Compound	Symmetry	Method	Result
AlIr<sub>5</sub>Sc<sub>4</sub>	P4/mmm	r2SCAN	mean Bader basin volume (Sc) 9.3 Å³; mean Bader basin volume (Ir) 23.4 Å³; mean Bader basin volume (Al) 5.1 Å³
C<sub>16</sub>H<sub>16</sub>CuN<sub>2</sub>O<sub>5</sub>	P-1	r2SCAN+rVV10	elastic constant (C24) -6.8 GPa; elastic constant (C25) -4.6 GPa; elastic constant (C26) 4.2 GPa; elastic constant (C34) -4.6 GPa; elastic constant (C35) -5.0 GPa; elastic constant (C36) 2.5 GPa
Zr<sub>2</sub>Se	Pnnm	r2SCAN	reflectance (450 nm) 49 %; reflectance (550 nm) 52 %; reflectance (633 nm) 53 %; reflectance (650 nm) 54 %
CoY<sub>2</sub>La<sub>2</sub>	C2/m	r2SCAN	nearest neighbours (La–Co) 2.69 Å; nearest neighbours (Y–Co) 2.70 Å
TlCs<sub>2</sub>AsF<sub>6</sub>	Fm-3m	r2SCAN	field gradient Vzz (Cs) 0.00 ×10²¹ V/m²; field gradient Vzz (Tl) 0.00 ×10²¹ V/m²; field gradient Vzz (As) 0.00 ×10²¹ V/m²; field gradient Vzz (F) 7.99 ×10²¹ V/m²; field gradient's asymmetry (F) 0.00
Ba<sub>5</sub>O<sub>13</sub>P<sub>3</sub>	P6<sub>3</sub>/m	r2SCAN	volume 17 Å³ per atom
TbOsGa3	Pm-3m	r2SCAN	interband ε2 (3 eV) 16; interband ε2 (5 eV) 11
Sn<sub>2</sub>Al<sub>3</sub>PdSc<sub>3</sub>	P-62m	r2SCAN	bulk modulus 93 GPa
Ti2Se3S	Pm	r2SCAN+rVV10	colour CIELAB (L*) 68; colour CIELAB (a*) 11; colour CIELAB (b*) 14; colour CIELAB (C*) 18
Pd<sub>6</sub>Ni<sub>3</sub>Fe	P2<sub>1</sub>/m	r2SCAN	resistivity times mean free path along worst axis 15.3 ×10⁻¹⁶ Ω m²; spin polarisation of current 80 %
IrPtCuS<sub>4</sub>	Imma	r2SCAN	hole mass (along b) 0.91 m_e; hole mass (along c) 0.96 m_e; hole mass (along a) 2.5 m_e
MnBiO<sub>4</sub>	I4<sub>1</sub>md	r2SCAN+U	sizes of spin moments (with spin-orbit coupling, Mn) 3.36 μB; net spin moment (with spin-orbit coupling) 3.89 μB per formula unit
RhAs<sub>2</sub>	Pnnm	r2SCAN	interband ε2 (3 eV) 20; interband ε2 (5 eV) 10
AgPt<sub>3</sub>Ba<sub>2</sub>Si<sub>4</sub>	P-4m2	r2SCAN	mean Bader basin volume (Ba) 22.8 Å³; mean Bader basin volume (Pt) 24.6 Å³; mean Bader basin volume (Ag) 19.1 Å³; mean Bader basin volume (Si) 15.4 Å³
Mg<sub>2</sub>ScLa<sub>3</sub>	P4/mmm	r2SCAN	energy of formation 0.0 eV per atom
GaCaBa<sub>2</sub>	P4/mmm	r2SCAN	mean Bader basin volume (Ba) 36.0 Å³; mean Bader basin volume (Ca) 58.9 Å³; mean Bader basin volume (Ga) 43.8 Å³